DFT results

rSCAN run on Bi2Sb2Te3 [R-3m], (11-20) surface plane, film 8.7 angstroms in thickness finished: E_vac − E_VBM = 4.5 eV
PET-MAD-S 1.6 (machine-learned potential) run on SnPb2STe2 [P-3m1], Se_S, 1 out of 4 finished: energy of substitution = 0.0 eV